Computed values

* CrGeO₄ (I4₁md), temperature: 900: DFT (r2SCAN) fractional four-phonon contribution to the inverse lifetime of heat-carrying phonons at 900 K from Boltzmann transport theory at the r2SCAN level 7.0 %, κ-weighted median phonon MFP (r2SCAN, BTE, 900 K) 14.2 nm